Simulation summary

1. otherwise clean GaP(110), reaction C2H5* → C2H5(g) (desorption of a radical) at a surface Ga atom, a neighbouring P bears nothing, 1.25 nm² cell: r2SCAN+rVV10 (remark: not checked against measurements) desorption energy 1.09 eV